DFT results

## monoclinic ZrO2 in P21/c, N on O's site next to Nb on Zr's site, charge +1, spin 1/2, on the O site with 3 Zr at a mean 2.09 Å, about C1 symmetry, nucleus: O with 3 Zr at 2.19 to 2.28 Å and 1 Nb at 2.23 Å, 2.85 Å from the atom with the most spin
r²SCAN on HSE06 geometries results
remark: this charge is never the stable one; in a test radical the isotropic part was over 25% off the all-electron value
¹⁷O Fermi contact term: -9.68 MHz
¹⁷O anisotropic HFCC A_aniso (A∥ = A_iso + 2A_aniso): -4.35 MHz

## clean (-111) surface of HfO2 in the monoclinic phase, band of the symmetric Si-C stretch of CH3 bonded to Si (one mode per cell) at the reacting site after the step SiMe2(NMe2)2 → SiMe2(NMe2)* + NMe2*, 1.3 nm² surface cell
r²SCAN+rVV10 results
remark: not checked against measurements; the product may have lower forms
IR intensity per cell from the dynamic dipole normal to the surface: 1.4 km/mol

## cuprite (dicopper oxide), pair made of a sodium atom occupying a copper lattice site and a sodium atom occupying a copper lattice site (Na_Cu–Na_Cu), charge 0, atom: O with 3 Cu at 1.83 to 1.86 Å and 2 Na at 2.20 to 2.41 Å, 1.8 Å from the defect
PBEsol ΔSCF on r²SCAN geometries results
remark: such values missed their lab check
O 1s BE shift vs. pristine crystal: -0.65 eV

## hydroxylated (0001) surface of α-Al2O3 at a bridging OH coverage of 15.3 nm⁻², band of the bend of OH bonded to three Al (the lower in wavenumber of 2 such; one mode per cell) at the reacting site after the step O-SiMe3* + Al2Me6 → O-Al2Me5* + SiMe4 (earlier: SiMe3(NMe2) binds at O-H and loses NMe2 as HNMe2), 1.4 nm² surface cell
r²SCAN+rVV10 results
remark: such values missed their lab check in r2SCAN+rVV10; the product may have lower forms; less sure, as it couples to atoms that were held
ν̃_harm: 852 1/cm

## O-substituted Si (Fd-3m, dopant site fraction 3.12%, dopant density 1.5×10²¹ cm⁻³), neutral dopants in a periodic supercell, undoped r2SCAN lattice parameters, C2v site symmetry, without SOC
TASK on r²SCAN geometries results
remark: not checked against measurements; the host is distorted throughout the cell; one dopant per cell can't show mixed charge states
number of free charge carriers in the host bands per impurity atom: 0.00

## zircon-type hafnium orthosilicate, pair made of a lanthanum atom occupying a hafnium lattice site and an yttrium atom occupying a hafnium lattice site (La_Hf–Y_Hf), ground-state configuration in each charge state
hybrid DFT (HSE06) results
remark: the supercell may bias an open shell's anisotropy; not checked against measurements
ε(0/-1) − E_VBM at ΔV/V = -1.5% (hydrostatic): 0.490 eV
ε(0/-1) − E_VBM at ΔV/V = +1.5% (hydrostatic): 0.514 eV
Fermi level above EV at which the stable charge state changes between 0 and -1, with -2% biaxial strain in the (001) plane: 0.581 eV
CTL (0/-1) from the valence band edge at -1% strain, [100] uniaxial loading, most favourable orientation: 0.500 eV
CTL (0/-1) from the valence band edge at +1% strain, [100] uniaxial loading, most favourable orientation: 0.489 eV

## tetragonal SrTiO3 in I4/mcm, Al on Ti's site next to F on O's site, charge +1, spin 1/2, on the O site with 4 Sr and 2 Ti at a mean 2.49 Å, about C1 symmetry, nucleus: O with 2 Ti at 1.93 to 1.99 Å and 2 Sr at 2.65 to 2.66 Å, 2.83 Å from the atom with the most spin
hybrid DFT (HSE06) results
remark: some of the distortion may be the host's own
¹⁷O Fermi contact term: -5.51 MHz
¹⁷O anisotropic HFCC A_aniso (A∥ = A_iso + 2A_aniso): -5.07 MHz
¹⁷O NQCC: -1.30 MHz
asymmetry of the EFG tensor: 0.75
site spin magnetisation (Voronoi-cell integration): 0.029 electrons
s-orbital spin population in the atom's PAW sphere: 0.001 electrons

## zirconium monocarbide in Fm-3m, vacancy-mediated germanium diffusion, replacing carbon, with a carbon-site vacancy as its partner
DFT (r2SCAN) results
remark: not checked against measurements
impurity–vacancy binding energy (positive if attractive): 0.13 eV

## slab model of the orthorhombic Pbcn Hf0.5Zr0.5O2 (101) surface (free-standing, 8 cation layers), indices based on a 4.9 × 5.7 × 5.2 Å unit cell, layered Hf/Zr ordering, 2 adsorbed H2O per face, 41 Å² surface cell
r²SCAN+rVV10 results
remark: not checked against measurements; it may have no barrier to the lower form; sensitive to the arrangement of H; only metastable
average bond length of 3-fold coordinated O at the surface with the lower vacuum level: 2.15 Å
mean Bader (AIM) charge per O atom bonded to 3 cations at the face whose vacuum level lies lower: -1.33 e
average bond length of OH bonded to 1 cation on the surface with the lower vacuum level: 1.98 Å
atoms-in-molecules (AIM) charge averaged over OH species bonded to 1 cation on the face with the lower-lying vacuum level: -0.67 e
average bond length of 2-fold cation-coordinated OH at the termination with the lower vacuum level: 2.19 Å
mean q_Bader of OH bound to 2 cations (face with lower E_vac): -0.70 e

## nickel disilicide in Fm-3m, vacancy-mediated cobalt diffusion, begun from Co on an Si site and an Si vacancy, lowest pair configuration with Co relocated to an Ni site
optB86b-vdW on r²SCAN geometries results
remark: not checked against measurements; an upper bound; activation energies built on it missed their lab check
barrier to long-range 3D migration: 2.09 eV
highest saddle-point energy for solute jumps, relative to the most stable solute–vacancy pair: 1.36 eV

## SiO2(101) surface (α-cristobalite) bearing 4.9 OH/nm² as single silanols, reaction O-Mo(NtBu)2(NMe2)* → O-Mo(NtBu)(NMe2)(NH)* + Me2C=CH2 (alkene elimination; following O-H* + Mo(NtBu)2(NMe2)2 → O-Mo(NtBu)2(NMe2)* + HNMe2; the grafted Mo is bonded to one O of the surface), 1.63 nm² supercell
HSE06-D3(BJ)//r²SCAN+rVV10 results
remark: not checked against measurements; a lower path may exist
Ea,fwd, largest local-minimum-to-saddle rise: 2.46 eV

## amorphous 3:2:1 indium-gallium-zinc oxide, O atom (neighbours Ga at 1.88 Å (which has 3 O), Zn at 1.93 Å (4 O), In at 2.14 Å (6 O); 2.49 Å from the defect) at an O vacancy holding one H (charge -1; as H on metal; the missing O was bonded to 2 In and 2 Ga; nearest metals Ga at 1.6 Å, In at 2.1 Å, Ga at 2.2 Å, In at 2.8 Å and Zn at 3.4 Å)
HSE06 on r²SCAN geometries results
remark: such values missed their lab check; a learned potential made the glass; it may ionize in a larger cell; metals trap two of the electrons, and in HSE06 such forms are almost never as stable as charge +1
nuclear quadrupole coupling constant C_Q of ¹⁷O: 4.32 MHz
asymmetry ηQ of the quadrupole coupling tensor: 0.39

## reaction CuI(g) → Cu(s) + 1/2 I2(g)
r²SCAN+rVV10//rev-vdW-DF2 results
remark: this method missed its lab check, putting depositions too far uphill
electronic energy of reaction: -1.96 eV
free energy change of the reaction at 200 °C, 1 bar of each gas: -1.49 eV
free energy change of the reaction at 300 °C, 1 bar of each gas: -1.40 eV
free energy change of the reaction at 400 °C, 1 bar of each gas: -1.30 eV

## V_Ga near the interface of SiO2 on the polar faces of Al0.25Ga0.75N, d = 5.8 Å from interface 1 on the Al0.25Ga0.75N side, metal-polar Al0.25Ga0.75N (0001) contacting SiO2, 4×N coordination
HISS results
remark: one site in one model; a metastable level in HSE06; the defect moves or rebonds away from this site; not converged with the cell's size; a broken-symmetry spin state; the same calculation in HSE06 missed its lab check
thermodynamic charge-state transition energy (+2/+1) from the valence band top of Al0.25Ga0.75N: 1.26 eV

## clean TiN(100) slab, surface N atom (bonded to 5 Ti, and to Ga of the adsorbate; 0.1 Å below the adsorbate-free surface's top heavy atom) beside the adsorbed product of the step GaMe3 → GaMe2* + Me*, θ = 0.86 nm⁻²
r²SCAN+rVV10 results
remark: the program warned about the relaxation's electronic state; the product may have lower forms
shortest N-Ti bond distance: 2.08 Å
longest N-Ti bond distance: 2.23 Å
substrate–adsorbate bond distance d(N–Ga): 2.14 Å

## ruthenium aluminide in Pm-3m, substitutional Ta on the Ru site at the [001](110) unstable stacking fault
PBEsol on r²SCAN geometries results
remark: not checked against measurements; the straight path's top, though a path that relaxes sideways is lower
segregation energy E_seg on the site near the fault with the lowest r2SCAN energy, which this method does not place lowest, negative when bound: -0.128 eV